First-principles data

Calculations on arsenic atoms randomly occupying iridium lattice sites in iridium (Ir) (Fm-3m) (12.0 defects per 100 lattice sites) with r2SCAN on PBEsol geometries yield an estimated relative weight of Ir states in the Fermi-level PDOS of 97 % and an estimated relative weight of As states in the Fermi-level PDOS of 3 %.